Simulation summary

NiBaSi [P4/nmm], (100) facet, 12.0 Å slab
functional: PBEsol
E_vac − E_F: 2.82 eV

MgAl2Se4 [I-42m], Cl substituting for Se, 1 in 20
functional: PET-OMat-S (machine-learned potential)
substitution energy E_sub: -0.05 eV

NiFeTe, Mn_Fe center in a sheet, on 1 of 8 sublattice sites
functional: HSE06
remark: doubtful: the cells may differ in a second way, such as a distortion that only some of them made, so their differences needn't come from the stated change
density of states within about 0.4 eV of the Fermi energy: 0.188 states/eV per atom
spin polarization near the Fermi level: -3.87 %
total magnetic moment per cell: 31.72 μ_B

orthorhombic magnesium germanium nitride [Pna21], Bi_Mg center, x_Bi = 12.5%
functional: r²SCAN+rVV10
total magnetic moment per cell: 1 μ_B
largest on-site spin moment: 0.188 μ_B

Al5ZrSc2 [I4/mmm], Zr_i^{×} center, calculated in a cell of 32 atoms
functional: PBEsol
remark: doubtful: it relaxed to a cell whose proportions differ from the given one's by over 8%
density of states within about 0.4 eV of the Fermi energy: 0.566 states/eV per atom

AgBSe2, Ga_B center in a sheet, on 1 of 8 sublattice sites
functional: r2SCAN
remark: doubtful
E_vac − E_VBM: 5.74 eV

AlVZnO4 [Imma], neutral vanadium-on-Al antisite, calculated in a cell of 28 atoms
functional: r2SCAN
density of states within about 0.4 eV of the Fermi energy: 0.149 states/eV per atom
spin polarization near the Fermi level: 99.99 %
total magnetic moment per cell: 10 μ_B
largest on-site spin moment: 1.635 μ_B

ordered PtS1.5Se0.25Te0.25 [P3m1]
functional: r²SCAN+rVV10
density of states within about 0.4 eV of the Fermi energy: 0.194 states/eV per atom

Mg4LaCu [P-62m], Ca substituting for Mg (next to 2 Cu, 2 La and 8 Mg), 1 in 24
functional: r2SCAN
a: 10.44 Å
lattice constant c: 4.531 Å
⟨d⟩ from the doped site to its 12 NNs: 3.247 Å
relative change in volume per atom: 1.577 %

SrSbO2Cl [Cmcm], neutral Sb vacancy, 30-atom cell, from the pure elements
functional: PBEsol
E_form: 5.90 eV

Bi7In8P [Imm2]
functional: r2SCAN
mean atomic volume: 38.8 Å3/atom

CoScP [P31m], Co_Sc^{×} center, calculated in a cell of 27 atoms
functional: PBEsol+DMFT
largest screened d-shell local moment in the paramagnetic phase: 0.722 μ_B
largest instantaneous d-shell magnetic moment: 1.571 μ_B

GaIn2Mg7 [P3m1]
functional: PBEsol
density of states within about 0.4 eV of the Fermi energy: 0.344 states/eV per atom

Zr4BN2 [Cmcm]
functional: optB88-vdW
density of states within about 0.4 eV of the Fermi energy: 0.449 states/eV per atom

ordered ZnSe0.5Te0.5 [Cm], (010) facet, 4.1 Å slab
functional: LDA
remark: doubtful: it includes the strain energy of another functional's geometry
surface energy γ: 0.37 J m-2

Li2KAs [R-3m]
functional: PBEsol
remark: without LO-TO splitting
highest phonon wavenumber at q = 0 (without LO–TO splitting): 431 cm-1

Hg2Ag3CuSi2S8 [P1]
functional: r2SCAN
mean atomic volume: 21.5 Å3/atom

CoLaSb2 [P4/nmm], (100) facet, 8.7 Å slab
functional: WC
density of states within about 0.2 eV of the Fermi energy: 0.604 states/eV per atom
spin polarization near the Fermi level: -2.93 %
largest on-site spin moment: 0.792 μ_B

IrZrBa [P4/nmm]
functional: PBEsol
E_form: -0.46 eV/atom

GaPt6Ge [I-42m], V_Ga^{×} center, 32-atom simulation cell, with respect to the elemental phases
functional: PET-MAD-S 1.6 (machine-learned potential)
E_form: 2.60 eV

W3NbSi8 [P4/mmm]
functional: MS-B86bl
density of states within about 0.4 eV of the Fermi energy: 0.195 states/eV per atom

ordered In0.75Ga0.25Te0.125Se0.875, V_In^{×} center (site 3 of 6) in a sheet, calculated in a cell of 32 atoms
functional: r²SCAN+D3(BJ)
calculated largest energy gap near the Fermi level: 0.923 eV
calculated energy of the lowest unoccupied state relative to the highest occupied state: 0.000 eV

CuNiYSi2 [I-4m2]
functional: LDA
remark: doubtful: it includes the strain energy of another functional's geometry
E_form: -0.76 eV/atom

In12SnBi3 [P4/mmm], neutral In-on-Bi antisite (site 2 of 2), 32-atom cell, from the pure elements
functional: PBEsol
E_form: -0.06 eV